DFT results

gaseous GaC6H16N in the saturated vapor over solid Ga2(NiPr2)2H4, hypothetical C2/c molecular crystal with 2 formula units in the primitive cell, packing taken from the Al analog; rev-vdW-DF2 (remark: this method missed its lab check on differences between like compounds; melting and decomposition are ignored; this method overstates metal-organics' vapor pressures, on average over tenfold; a very soft mode may overstate the entropy and pressure; this functional's sublimation energies depend on the pseudopotentials); mole fraction (at the temperature where the vapor pressure is 1 Torr): 0.44